compound & symmetry & case & theory & result \\
\hline
Ga2Ni3IrCo2 & P-4m2 & - & AM05 & electronic DOS in a window of about ±0.2 eV centered on the Fermi energy 0.943 states/eV per atom; spin polarization P close to the Fermi level -51.77 %; largest single-site spin moment (m_max) 1.478 μ_B \\
Cu3AgCo2 & P4/mmm & keeping the Pt2AgCu3 lattice & r²SCAN & electronic DOS in a window of about ±0.2 eV centered on the Fermi energy 0.462 states/eV per atom; spin polarization P close to the Fermi level -35.98 %; largest single-site spin moment (m_max) 1.934 μ_B \\
C2H6Zn & P2_1/c & at 3 gigapascals & DD-r2SCANH & theoretical min. direct gap 7.051 eV \\
Mg2FeIr4Ge3 & P-4m2 & - & r²SCAN & mass density 10.80 g/cm^3; nearest-neighbor distance averaged over all atoms 2.549 Å; cell parameter a 3.984 Å; c-axis length 10.58 Å; mean distance between the magnesium site and the 16 closest atoms 3.186 Å \\